Simulation summary

crystal & system & method & remark & quadrupole coupling C_Q of ¹⁷O [MHz] & field-gradient asymmetry η \\
\hline
low-density amorphous InGaZnO$_{4}$ (4.75 g/cm³) & O atom (bonded to 2 In and 1 Ga; 3.32 Å from the defect) at an O vacancy holding two H (charge +2; as one H on metal and a hydroxyl; the missing O was bonded to 2 In, 1 Ga and 1 Zn; nearest metals Ga at 1.9 Å, In at 2.2 Å, In at 2.6 Å, Zn at 2.6 Å and Zn at 3.5 Å) & r²SCAN & such values missed their lab check; a learned potential made the glass & 4.65 & 0.47 \\